Task: estimate the PBE+D3(BJ) result for a nanosheet of monoclinic HfSnS₂Se₂ (space group Pm, #6) (layer count 2).
Answer: cleavage energy 0.4 J/m²